Calculated properties

gaseous Ru(acac)3⁺ (triplet, cation of: tris(acetylacetonato)ruthenium) was studied in ωB97X-D3(BJ), where its ZPE equals 9.335 eV.
gaseous Rh(PF3)2⁺ (singlet, cation of: bis(trifluorophosphine)rhodium) was studied in ωB97X-D3(BJ), where its ZPE equals 0.622 eV.
Within ωB97X-D3(BJ), gaseous SnH2F⁺ (singlet, cation of: fluorodihydridotin) is found to have a ZPE of 0.410 eV.
gaseous SnH(NH2)2 (name: diamidohydridotin) was studied in ωB97X-D3(BJ), where its ZPE equals 1.537 eV, its lowest harmonic vibrational frequency equals 121 cm⁻¹ and its largest harmonic wavenumber equals 3654 cm⁻¹.
gaseous InOCl⁻ (doublet, anion of: chlorooxoindium) was studied in ωB97X-D3(BJ), where its ZPE equals 0.052 eV.
Within ωB97X-D3(BJ), gaseous OiPr⁺ (singlet, rearranged, cation of: isopropoxyl radical) is found to have a ZPE of 2.641 eV.
gaseous Sc(MeCp)2 (name: bis(methylcyclopentadienyl)scandium) was studied in ωB97X-D3(BJ), where its ZPE equals 6.076 eV.
Within ωB97X-D3(BJ), gaseous Si2H4⁺ (doublet, cation of: disilene) is found to have a ZPE of 0.873 eV, a lowest harmonic vibrational frequency of 362 cm⁻¹ and a largest harmonic wavenumber of 2364 cm⁻¹.
gaseous InMe2(CF3)⁺ (doublet, cation of: dimethyl(trifluoromethyl)indium) was studied in ωB97X-D3(BJ), where its ZPE equals 2.326 eV.
Within ωB97X-D3(BJ), gaseous In(OiPr)3 (name: triisopropoxoindium) is found to have a ZPE of 8.048 eV.
gaseous W(CO)3⁻ (doublet, anion of: tricarbonyltungsten) was studied in ωB97X-D3(BJ), where its ZPE equals 0.678 eV, its lowest harmonic vibrational frequency equals 89 cm⁻¹ and its largest harmonic wavenumber equals 2008 cm⁻¹.
gaseous HfCl(NMe2)3⁺ (doublet, cation of: chlorotris(dimethylamido)hafnium) was studied in ωB97X-D3(BJ), where its ZPE equals 6.703 eV.
Within ωB97X-D3(BJ), gaseous MnBr(CO)3⁺ (sextet, cation of: bromotricarbonylmanganese) is found to have a ZPE of 0.597 eV, a lowest harmonic vibrational frequency of 26 cm⁻¹ and a largest harmonic wavenumber of 2343 cm⁻¹.
Within ωB97X-D3(BJ), gaseous AlFI2 (name: fluorodiiodoaluminium) is found to have a ZPE of 0.126 eV.
Within ωB97X-D3(BJ), gaseous Hf(NCO)2 (name: bis(isocyanato)hafnium) is found to have a ZPE of 0.706 eV, a lowest harmonic vibrational frequency of 19 cm⁻¹ and a largest harmonic wavenumber of 2340 cm⁻¹.
Within ωB97X-D3(BJ), gaseous Zr(SiH3)4⁻ (doublet, anion of: tetrakis(silyl)zirconium) is found to have a ZPE of 2.523 eV.
gaseous Al(CF3)Cl2⁻ (doublet, anion of: dichloro(trifluoromethyl)aluminium) was studied in ωB97X-D3(BJ), where its ZPE equals 0.434 eV, its lowest harmonic vibrational frequency equals 33 cm⁻¹ and its largest harmonic wavenumber equals 1185 cm⁻¹.
Within ωB97X-D3(BJ), gaseous c-C4H2F4⁻ (doublet, anion of: 3,3,4,4-tetrafluorocyclobutene) is found to have a ZPE of 1.391 eV.
gaseous [(CuH)2]⁺ (doublet, rearranged, cation of: copper monohydride dimer) was studied in ωB97X-D3(BJ), where its ZPE equals 0.325 eV.
gaseous Zn(NMe2)2 (name: bis(dimethylamido)zinc) was studied in ωB97X-D3(BJ), where its ZPE equals 4.451 eV.
gaseous SiHMe (name: hydrido(methyl)silicon) was studied in ωB97X-D3(BJ), where its ZPE equals 1.146 eV, its lowest harmonic vibrational frequency equals 145 cm⁻¹ and its largest harmonic wavenumber equals 3148 cm⁻¹.
gaseous B(CH2SiMe3)Cl2⁻ (doublet, anion of: dichloro(trimethylsilylmethyl)borane) was studied in ωB97X-D3(BJ) (remark: the ion is at best metastable), where its ZPE equals 3.919 eV.
Within ωB97X-D3(BJ), gaseous PbS2⁻ (doublet, anion of: lead disulfide) is found to have a ZPE of 0.050 eV.
gaseous CuCp(C2Me2)⁻ (doublet, anion of: (2-butyne)(cyclopentadienyl)copper) was studied in ωB97X-D3(BJ) (remark: the ion is at best metastable), where its ZPE equals 4.525 eV.